We ran DFT (r2SCAN) on Y4Rh4Ga (C2/m) and found that its average Bader volume of Y is 15.9 Å^3, its average Bader volume of Rh is 26.1 Å^3 and its average Bader volume of Ga is 17.6 Å^3.
When Y4Pt (I4/m) is calculated with DFT (r2SCAN), the average Bader volume of Y is 26.3 Å^3 and the average Bader volume of Pt is 37.6 Å^3.
We ran r2SCAN+U+rVV10 on Ag3MoBr6Cl2 (C2/m) and found that its average Bader volume of Ag is 18.0 Å^3, its average Bader volume of Mo is 14.9 Å^3, its average Bader volume of Br is 31.5 Å^3 and its average Bader volume of Cl is 27.0 Å^3.
We ran DFT (r2SCAN) on ZrIrIn2 (Cmcm) and found that its average Bader volume of Zr is 15.9 Å^3, its average Bader volume of Ir is 24.2 Å^3 and its average Bader volume of In is 20.8 Å^3.
When AuZnAl4 (P4/mmm) is calculated with DFT (r2SCAN), the average Bader volume of Au is 38.7 Å^3, the average Bader volume of Zn is 28.5 Å^3 and the average Bader volume of Al is 9.7 Å^3.
When Co4GeN (C2/c) is calculated with DFT (r2SCAN), the average Bader volume of Co is 10.5 Å^3, the average Bader volume of Ge is 13.6 Å^3 and the average Bader volume of N is 7.7 Å^3.
We ran DFT (r2SCAN) on BaCu3Ga2 (Cmcm) and found that its average Bader volume of Ba is 26.3 Å^3, its average Bader volume of Cu is 16.9 Å^3 and its average Bader volume of Ga is 16.7 Å^3.
When Ca2PdAuAs2 (P-6m2) is calculated with DFT (r2SCAN), the average Bader volume of Ca is 14.0 Å^3, the average Bader volume of Pd is 24.1 Å^3, the average Bader volume of Au is 27.0 Å^3 and the average Bader volume of As is 26.4 Å^3.
When CsPaI6 (R-3m) is calculated with r2SCAN+rVV10, the average Bader volume of Cs is 42.3 Å^3, the average Bader volume of Pa is 20.7 Å^3 and the average Bader volume of I is 52.4 Å^3.
We ran DFT (r2SCAN) on Na2PdO3 (C2/m) and found that its average Bader volume of Na is 7.5 Å^3, its average Bader volume of Pd is 11.4 Å^3 and its average Bader volume of O is 13.2 Å^3.
We ran r2SCAN+rVV10 on C12H8N2O9P2VZn2 (P-1) and found that its average Bader volume of O is 16.5 Å^3.
When CaGa2Al6 (P4/mmm) is calculated with DFT (r2SCAN), the average Bader volume of Ca is 14.2 Å^3, the average Bader volume of Ga is 27.8 Å^3 and the average Bader volume of Al is 15.4 Å^3.